DFT results

Crystal; System; Method; Remark; Result
clean NiAl(110); "surface Al atom (bonded to 6 Ni and 2 Al, and to N of the adsorbate; 0.6 Å above the adsorbate-free surface's top heavy atom) beside intact adsorbed HfCp(NMe2)3, surface coverage 1.08 nm⁻²"; PBEsol ΔSCF on r²SCAN+rVV10 geometries; "its lab check passed, but had no case like this; its calibration, in a metal, may not carry over"; core-level Al 2p3/2 binding energy (from the Fermi level, calibrated to one measured line) 72.77 eV
amorphous Al2O3 surface with F at an areal density of 7.2 atoms/nm²; "surface Al atom (bonded to 6 O; 5.5 Å below the adsorbate-free surface's top heavy atom) beside reacted XeF2 (split into Xe (with no bond to the surface) and 2 × F (on Al)), surface coverage 0.90 nm⁻²"; PBEsol ΔSCF on r²SCAN+rVV10 geometries; "its lab check passed, but had no case like this; one small patch, and a learned potential made the glass; the surface is metastable, as it has a lower form; its calibration, in a metal, may not carry over; other products may be lower"; core-level Al 2p3/2 binding energy (from the vacuum level of the adsorbate-free surface, calibrated to one measured line) 80.58 eV
AlN(0001) surface with three F atoms per four surface Al atoms; "surface Al atom (bonded to 3 N and 2 F; 1.7 Å below the surface's top heavy atom; one of 3 alike)"; r²SCAN ΔSCF on r²SCAN+rVV10 geometries; "its lab check passed, but had no case like this; the slab has an unscreened polarization field; its calibration, in a metal, may not carry over"; core-level Al 2p3/2 binding energy (from the vacuum level, calibrated to one measured line) 81.33 eV
clean RuAl(110); "surface Al atom (bonded to 6 Ru and 3 Al, and to O of the adsorbate; 0.1 Å above the adsorbate-free surface's top heavy atom) beside intact adsorbed COS, surface coverage 1.00 nm⁻²"; r²SCAN ΔSCF on r²SCAN+rVV10 geometries; "its lab check passed, but had no case like this; its calibration, in a metal, may not carry over; at best metastable, as a reacted form is lower"; core-level Al 2p3/2 binding energy (from the Fermi level, calibrated to one measured line) 72.42 eV
adsorbate-free Al(111); "surface Al atom (bonded to 9 Al, and to C of the adsorbate; 0.1 Å above the adsorbate-free surface's top heavy atom; one of 3 alike) beside reacted CF2 (split into CF (on Al) and F (on Al)), surface coverage 0.91 nm⁻²"; RPBE ΔSCF on r²SCAN+rVV10 geometries; "its lab check passed, but had no case like this; other products may be lower"; "core-level Al 2p3/2 binding energy (from the Fermi level, calibrated to one measured line) 72.55 eV; core-level Al 2p3/2 binding-energy shift (relative to the substrate's own line) -0.09 eV"